Computed values

* InGaZnO₄ quenched into the amorphous state at 270 K ps⁻¹, O atom (bonded to 1 In, 1 Ga and 1 Zn; 3.10 Å from the defect) at an O vacancy (charge 0; the missing O was bonded to 1 In, 1 Ga and 2 Zn; nearest metals Zn at 1.8 Å, Ga at 1.9 Å, In at 2.0 Å, Zn at 2.5 Å and Zn at 3.7 Å): r²SCAN (remark: not checked against measurements; a learned potential made the glass; with the core hole its sign may differ) initial-state chemical shift of the O 1s binding energy from its mean in the defect-free film -0.38 eV, O 1s binding energy shift in the initial-state approximation, relative to the same atom without the defect 0.02 eV